Calculations on N bound to the W vacancy in tungsten silicide WSi2 (I4/mmm) with PBEsol on rescaled r2SCAN geometries (remark: not checked against measurements) yield a log10 of the vacancy concentration per host atom required to trap 50% of the N at 100 °C of -31.8, a log10 of the vacancy concentration per host atom required to trap 50% of the N at 400 °C of -18.1 and a log10 of the vacancy concentration per host atom required to trap 50% of the N at 800 °C of -11.7.

With r2SCAN, we obtain for the bound vacancy–nitrogen pair in Re (P63/mmc) (remark: not checked against measurements) a log10 of the vacancy concentration per host atom required to trap 50% of the N at 100 °C of -14.0, a log10 of the vacancy concentration per host atom required to trap 50% of the N at 400 °C of -8.1 and a log10 of the vacancy concentration per host atom required to trap 50% of the N at 800 °C of -5.4.

With PBEsol on rescaled r2SCAN geometries, we obtain for N bound to the C vacancy in tungsten carbide W2C (P-31m) (lowest in energy of the symmetry-distinct C sites) (remark: not checked against measurements; the lowest interstitial has a host atom off its site, which may take a high barrier to reach; in the undisturbed crystal it would dissolve less, bind to vacancies more strongly and perhaps move faster; includes the vacancy's move to another kind of site) a log10 of the vacancy concentration per host atom required to trap 50% of the N at 100 °C of -14.9, a log10 of the vacancy concentration per host atom required to trap 50% of the N at 400 °C of -8.1 and a log10 of the vacancy concentration per host atom required to trap 50% of the N at 800 °C of -4.9.

With RPBE on rescaled r2SCAN geometries, we obtain for N bound to the C vacancy in tantalum aluminum carbide Ta2AlC (P63/mmc) (remark: not checked against measurements) a log10 of the vacancy concentration per host atom required to trap 50% of the N at 100 °C of -14.3, a log10 of the vacancy concentration per host atom required to trap 50% of the N at 400 °C of -8.2 and a log10 of the vacancy concentration per host atom required to trap 50% of the N at 800 °C of -5.4.